Simulation summary

1. TiC/HfO2 (1.8 nm)/SiO2 (0.7 nm) stack with 1 Si in the cap plane, 2 N in the O plane and 4 Zr in the contact plane: our DFT code (PBE) threshold voltage -0.178 V, effective work function 4.03 eV, work of separation 7.93 J/m²
2. WC on 1.4 nm HfO2 and 0.7 nm SiO2, oxygen plane with 3 N: VASP (PBE) threshold voltage 0.186 V, log10 of the gate leakage -1.61 A/cm², effective work function 4.39 eV
3. MoC/HfO2 (2.3 nm)/SiO2 (0.4 nm) stack with 1 Sc in the cap plane, 3 N in the O plane and 2 Re in the contact plane: VASP (PBE) threshold voltage 0.443 V, log10 of the gate leakage -5.14 A/cm², effective work function 4.64 eV
4. TiN/HfO2 (2.1 nm)/SiO2 (0.5 nm) stack with 1 Y in the cap plane, 1 N in the O plane and 4 Hf in the contact plane: VASP (PBE) threshold voltage -0.133 V, log10 of the gate leakage -2.17 A/cm², channel charge 15.3 10¹²/cm², effective work function 4.07 eV